Simulation summary

Calculations on an additional O atom in a-Ni60Nb40 (in one cell, at the highest saddle of the easiest endless path, with nearby atoms Nb 1.96, Ni 1.97, Nb 2.01, Ni 2.09, Nb 2.19 Å away) with DFT (r2SCAN) (remark: a learned potential made the glass) yield a Bader effective charge of O of -1.25 e, an O partial volume (approx.) of 8.7 Å^3 and a maximum host-atom displacement (Nb atom) of 0.40 Å.
Calculations on the complex formed by a Ge substitutional on Y and a Ge substitutional on Y in cubic Y2O3 (space group Ia-3) (charge -2, Y position with CN 6 and d(Y–O) = 2.25–2.33 Å, plus Y position with CN 6 and d(Y–O) = 2.28 Å) with DFT (r2SCAN) yield a Bader charge of one O atom 3.2 Å from the defect center of -1.43 e, a Bader charge of one O atom 3.4 Å from the defect center of -1.43 e, a Bader charge of one O atom 3.7 Å from the defect center of -1.43 e, an average net Bader charge of 2 oxygen atoms at a distance of 3.8 Å from the defect centre of -1.42 e, a Bader charge of one Y atom 4.3 Å from the defect center of 2.20 e and a Bader charge of one O atom 4.3 Å from the defect center of -1.43 e.